compound, space group, method, result
Hg2Mg2STe3, Pmm2, PET-OMat-S (machine-learned potential), shear modulus (Hill average) 13.79 GPa; Young's modulus (Hill average) 36.71 GPa; Poisson's ratio (Hill average) 0.332; longitudinal speed of sound in a polycrystal 3.156 km/s; transverse speed of sound in a polycrystal 1.585 km/s; elastic Debye temperature 165.5 K
Rb4HCl3, P4/mmm, PBEsol+D3, mean electron effective mass 0.50 m_e